Calculated properties

FeMn in P4/mmm, #123, (1 0 1) face, 7.9 Å slab by MEAM (force field) → surface energy σ 1.65 J/m²
L12-ordered Fe3Pt, (1 1 1) face, 6.5 Å slab by PBE → surface energy σ 1.91 J/m²
AlInN3Sc in P3m1, #156, (11-20) face, 7.8 Å slab by PET-MAD-S 1.6 (machine-learned potential) → surface energy σ 2.41 J/m²
Ruddlesden-Popper Ba2O4Pb in I4/mmm, #139, (0 0 1) face, 6.6 Å slab by PBEsol → surface energy σ 0.61 J/m²
K2Se3 in Cmc2_1, #36, (1 1 0) face, 6.0 Å slab by LDA → surface energy σ 0.29 J/m²
As3Sn4 in R-3m, #166, (10-11) face, 7.2 Å slab by LDA (remark: doubtful: it includes the strain energy of another functional's geometry) → surface energy σ 0.63 J/m²
Ge2HfSi2Ti in F222, #22, (1 1 0) face, 6.6 Å slab by PBE → surface energy σ 1.51 J/m²
AsBiGaIn in R3m, #160, (11-20) face, 4.4 Å slab by PBEsol → surface energy σ 0.38 J/m²
PbSnO2 in R3m, (11-20) surface, 5.7 Å film by LDA → surface energy σ 0.24 J/m²
MoP2 in Cmc21, (010) surface, 22.3 Å film by vdW-DF2 (remark: doubtful: it includes the strain energy of another functional's geometry) → surface energy σ 0.99 J/m²
InN2Sc in C2/m, #12, (1 0 0) face, 14.5 Å slab by PET-OMat-S+D3(BJ) (machine-learned potential) → surface energy σ 2.37 J/m²
HfO4Zr in P2_1/c, #14, (0 1 0) face, 9.7 Å slab by LDA (remark: doubtful: it includes the strain energy of another functional's geometry) → surface energy σ 1.59 J/m²
PtSn2Zn in P-3m1, #164, (10-10) face, 15.2 Å slab by PET-OMAD-S (machine-learned potential) → surface energy σ 0.83 J/m²
AlGaPSb in R3m, #160, (11-20) face, 8.3 Å slab by PET-OMAD-S (machine-learned potential) → surface energy σ 0.55 J/m²
IrO4Ru in P-42_1m, #113, (1 0 0) face, 8.9 Å slab by r2SCAN → surface energy σ 2.13 J/m²
HfTi in C2, #5, (1 0 0) face, 14.4 Å slab by LDA (remark: doubtful: it includes the strain energy of another functional's geometry) → surface energy σ 2.46 J/m²
CoNiCu in I4mm, (110) surface, 5.2 Å film by PBE (remark: doubtful: it includes the strain energy of another functional's geometry) → surface energy σ 2.37 J/m²
NiPdSi2 in Pmn2_1, #31, (1 0 0) face, 6.8 Å slab by PET-OMat-S (machine-learned potential) → surface energy σ 1.36 J/m²
In3Ga2P3As2 in R3m, (11-20) surface, 6.1 Å film by r2SCAN (remark: doubtful: it includes the strain energy of another functional's geometry) → surface energy σ 0.70 J/m²
Cd2MgO3 in P-3m1, #164, (10-10) face, 8.4 Å slab by PBE → surface energy σ 1.63 J/m²
HfNTi in Cmmm, #65, (1 0 0) face, 13.9 Å slab by PET-MAD-S 1.6 (machine-learned potential) → surface energy σ 2.23 J/m²
NbTa in Cmmm, #65, (1 0 0) face, 9.8 Å slab by WC (remark: doubtful: it includes the strain energy of another functional's geometry) → surface energy σ 2.64 J/m²
In3P2Sb in P3m1, #156, (11-20) face, 8.6 Å slab by revPBE (remark: doubtful: it includes the strain energy of another functional's geometry) → surface energy σ 0.34 J/m²
GaAlN2 in Pmn21, (100) surface, 7.9 Å film by PBE → surface energy σ 1.94 J/m²
Al4Ba in I4/mmm, #139, (1 0 0) face, 9.1 Å slab by SevenNet-0 (machine-learned potential) → surface energy σ 0.57 J/m²
hcp Lu, (0001) face, 8.2 Å slab by PET-OMat-S (machine-learned potential) → surface energy σ 0.87 J/m²
NbSi2Ti in Immm, #71, (1 0 0) face, 7.2 Å slab by PBE → surface energy σ 1.89 J/m²
Ga3AsSb2 in Imm2, (100) surface, 8.6 Å film by PBE+D3(BJ) (remark: doubtful: it includes the strain energy of another functional's geometry) → surface energy σ 0.67 J/m²
NiSi2Ti in Pmn2_1, #31, (1 0 0) face, 9.5 Å slab by LDA → surface energy σ 1.75 J/m²
GeS4Sc2 in I-4m2, #119, (1 0 0) face, 7.8 Å slab by PBEsol → surface energy σ 0.45 J/m²
rock-salt HRb in Fm-3m, #225, (1 1 0) face, 12.6 Å slab by MACE-MPA-0+D3(BJ) (machine-learned potential) → surface energy σ 0.39 J/m²
rock-salt GeC in Fm-3m, (001) surface, 10.8 Å film by r²SCAN+D3(BJ) (remark: doubtful: it includes the strain energy of another functional's geometry) → surface energy σ 1.10 J/m²